Simulation summary

HISS predicts that the Sn$_2$Ni$_3$Sb(100) surface (Cmcm, no. 63) (17.7 Å thick layer) has a work function of 4.7 eV.
WC gives a (001) surface slab of InCu$_5$Au$_6$ (approximately 13 Å thick, {110} in cubic notation) a work function of 4.9 eV.
TM predicts that a (010) surface slab of Rh$_5$V (film thickness ~11 Å) has a work function of 4.8 eV.
LDA gives the Bi$_2$La$_3$Te(100) surface (Immm, no. 71) (9.2 Å thick layer) a work function of 3.5 eV.
LDA predicts that the PdRu$_6$Nb$_5$(001) surface (Immm, no. 71) (12.7 Å thick layer) has a work function of 4.5 eV.
r²SCAN+rVV10 gives the Pd$_8$Cr(110) surface (I4/mmm, no. 139) (11.6 Å thick layer) (remark: not the ground state) a work function of 5.0 eV.
HSE06 predicts that the (11-20) surface of PtPd5 (P-6m2) (5.4 Å film) has a work function of 5.2 eV.
HSE06 predicts that the (001) surface of ZrPtSi2 (Cmcm) (7.8 Å film) has a work function of 4.4 eV.
PBEsol gives a (10$\bar{1}$0) surface slab of Ir$_3$Mg$_2$Sb (approximately 8 Å thick, indexed in the ordered unit cell, with In on the outermost Mg sites) a work function of 4.5 eV.
PBEsol gives the Al$_4$Co$_5$W(110) surface (P4/mmm, no. 123) (7.8 Å thick layer) a work function of 4.9 eV.
HSEsol predicts that the (10-11) surface of hcp Ru (P63/mmc) (8.2 Å film) has a work function of 5.0 eV. In experiments on Ru (hexagonal close packed, P63/mmc), the work function is 4.71 eV.
r2SCAN predicts that the Mo$_2$VTiN$_4$(11$\bar{2}$0) surface (P$\bar{6}$m2, no. 187) (7.0 Å thick layer) has a work function of 3.9 eV.
r2SCAN gives a (101) surface slab of Cu$_2$V (approximately 10 Å thick, {331} in cubic notation, with silver replacing the outermost copper) (remark: doubtful) a work function of 4.4 eV.
PBEsol gives the (110) surface of ScPtAgZn (F-43m) (9.0 Å film) a work function of 4.2 eV.
PBEsol gives the GaGe$_2$Sb(110) surface (I$\bar{4}$2d, no. 122) (4.2 Å thick layer) a work function of 4.6 eV.
HSE06 predicts that the PdCoV$_2$(110) surface (P4/mmm, no. 123) (7.4 Å thick layer) has a work function of 4.2 eV.
r2SCAN predicts that the AlGa$_5$Mn$_6$(010) surface (Cmmm, no. 65) (17.1 Å thick layer) has a work function of 4.4 eV.
LDA gives the ordered Zr$_{0.5}$Ti$_{0.5}$Si(100) surface (Pmn2$_1$, no. 31) (7.4 Å thick layer) a work function of 4.0 eV.
HSE06 gives the MnTi$_4$Zr(010) surface (C2/m, no. 12) (8.9 Å thick layer) a work function of 4.1 eV.
HSE06 predicts that the In$_2$CuPd$_3$(101) surface (P4/mmm, no. 123) (9.2 Å thick layer) has a work function of 4.2 eV.
HSE06 gives the epsilon-iron monosilicide(001) surface (4.4 Å thick layer) (remark: doubtful) a work function of 4.0 eV.
r²SCAN+SOC predicts that the Pt$_3$SrBa$_3$(0001) surface (R$\bar{3}$, no. 148) (12.0 Å thick layer) has a work function of 2.0 eV.
r²SCAN+SOC gives the NbTiCN(110) surface (I4$_1$md, no. 109) (9.2 Å thick layer) a work function of 3.4 eV.
HSE06 predicts that the Sn$_2$Au$_3$Pd$_2$(001) surface (C2/m, no. 12) (7.7 Å thick layer) has a work function of 4.5 eV.